First-principles data

r2SCAN meta-GGA gives Ga-site Mo in 3R-silver gallium oxide (1/7 substitution) a cell spin magnetic moment of 2.926 μ_B.
r²SCAN+rVV10 predicts that a neutral Cu interstitial defect in CaRuO$_{4}$ (I4$_{1}$, tetragonal) (24-site supercell) has a cell spin magnetic moment of 1 μ_B and a maximum atom-resolved spin moment of 0.891 μ_B.
r²SCAN+D3(BJ) gives a neutral N interstitial in ZrI3 (P-31m) (24-atom cell) a cell spin magnetic moment of 1 μ_B and a maximum atom-resolved spin moment of 0.295 μ_B.
HSE06 hybrid DFT gives Cr-site Fe in hollandite KCr$_{4}$O$_{8}$ (12.5% Fe doping) (remark: doubtful: the run may have ended in a false, metastable or unconverged electronic or spin state) a cell spin magnetic moment of 18 μ_B and a maximum atom-resolved spin moment of 2.408 μ_B.
TASK predicts that Cl-site Te in Sb$_{4}$O$_{5}$Cl$_{2}$ (P2$_{1}$/c, monoclinic) (1/8 substitution) has a cell spin magnetic moment of 1.022 μ_B and a maximum atom-resolved spin moment of 0.358 μ_B.
r²SCAN+rVV10 predicts that Li-site Pb in LiBaBO$_{3}$ (P2$_{1}$/c, monoclinic) (1/4 substitution) has a cell spin magnetic moment of 1 μ_B and a maximum atom-resolved spin moment of 0.138 μ_B.
r2SCAN meta-GGA gives Mg-site Au (site 2 of 2) in MgHgS$_{2}$ (Cm, monoclinic) (1/8 substitution) a cell spin magnetic moment of 1 μ_B and a maximum atom-resolved spin moment of 0.258 μ_B.
DFT (PBEsol) predicts that Sn-site Mn in Ca$_{2}$SnO$_{4}$ (calcium orthostannate) (Pbam, orthorhombic) (1/8 substitution) has a cell spin magnetic moment of 3 μ_B and a maximum atom-resolved spin moment of 2.599 μ_B.
DFT (PBEsol) predicts that Si-site Sb in ZnSiO$_{3}$ (zinc metasilicate) (Ibam, orthorhombic) (1/8 substitution) has a cell spin magnetic moment of 1 μ_B and a maximum atom-resolved spin moment of 0.192 μ_B.
DFT (PBEsol) predicts that Nb-site Ru in ferroelectric LN (1/8 substitution) has a cell spin magnetic moment of 3 μ_B and a maximum atom-resolved spin moment of 1.515 μ_B.
PBEsol+D3(BJ) gives Cd-site Ga (site 2 of 2) in CdHgZnTe$_{3}$ (P3m1, trigonal) (1/8 substitution) (remark: doubtful: the moment doesn't fit the electron count, so bands are partly filled on this k-mesh) a cell spin magnetic moment of 0.541 μ_B and a maximum atom-resolved spin moment of 0.084 μ_B.
DFT-LDA gives Ni-site Pb in ilmenite nickel(II) titanate (R$\bar{3}$, rhombohedral) (1/8 substitution) (remark: not the ground state) a cell spin magnetic moment of 14 μ_B and a maximum atom-resolved spin moment of 1.505 μ_B.
DFT-LDA gives S substituting for N (next to 4 Al) in Ga4Al3N3P4 (Cm) (1 in 9) (remark: doubtful) a cell spin magnetic moment of 0.000 μ_B and a maximum atom-resolved spin moment of 0.000 μ_B.
HSE06 hybrid DFT predicts that N-site O (next to 3 Cr and 3 Ti) in TiMo$_{2}$CrN$_{4}$ (Cm, monoclinic) (1/16 substitution) (remark: doubtful: the cells may differ in a second way, such as a distortion that only some of them made, so their differences needn't come from the stated change) has a cell spin magnetic moment of 0.810 μ_B and a maximum atom-resolved spin moment of 2.435 μ_B.
rVV10 gives I substituting for S (site 1 of 7) in Hf3ZrS7Se (P3m1) (1 in 28) (remark: doubtful) a cell spin magnetic moment of 0.113 μ_B and a maximum atom-resolved spin moment of 0.017 μ_B.
DFT (PBEsol) gives a neutral Co-on-Si antisite (site 2 of 3) in Ca$_{2}$CoPt$_{3}$Si$_{4}$ (P$\bar{4}$m2, tetragonal) (30-site supercell) (remark: doubtful) a cell spin magnetic moment of 2.576 μ_B.
r²SCAN+rVV10 predicts that Au substituting for W in WO3 (Pm-3m) (1 in 8) (remark: doubtful) has a cell spin magnetic moment of 0.333 μ_B and a maximum atom-resolved spin moment of 0.032 μ_B.
DFT (PBEsol) gives Bi substituting for Cu in a sheet of Cu2CrSe4 (1 in 8) a cell spin magnetic moment of 2 μ_B and a maximum atom-resolved spin moment of 0.911 μ_B.
DFT (PBEsol) predicts that Ta-site Na (site 1 of 2) in SrTa$_{4}$O$_{11}$ (P6$_{3}$22, hexagonal) (1/8 substitution) has a cell spin magnetic moment of 4 μ_B and a maximum atom-resolved spin moment of 0.485 μ_B.
DFT (PBEsol) predicts that O-site N (site 2 of 2) in KH$_{4}$MnO$_{2}$Cl$_{3}$ (P$\bar{1}$, triclinic) (1/8 substitution) has a cell spin magnetic moment of 19 μ_B and a maximum atom-resolved spin moment of 4.269 μ_B.
DFT (PBEsol) gives O-site Cl in Rb$_{2}$BaO$_{2}$ (C2/m, monoclinic) (1/14 substitution) (remark: doubtful) a cell spin magnetic moment of 0.000 μ_B and a maximum atom-resolved spin moment of 0.000 μ_B.
TASK gives Be-site Li in Rb$_{3}$NaBe$_{2}$F$_{8}$ (P$\bar{3}$m1, trigonal) (25% Li doping) a cell spin magnetic moment of 1 μ_B and a maximum atom-resolved spin moment of 0.233 μ_B.
SCAN+rVV10 predicts that Ag substituting for Sr in SrWO4 (C2/c) (1 in 4) has a cell spin magnetic moment of 1 μ_B and a maximum atom-resolved spin moment of 0.456 μ_B.
r²SCAN+D3(BJ)-ATM predicts that the neutral Ga vacancy in InGaSSe (C2/m, monoclinic) (24-site supercell) has a cell spin magnetic moment of 1 μ_B and a maximum atom-resolved spin moment of 0.397 μ_B.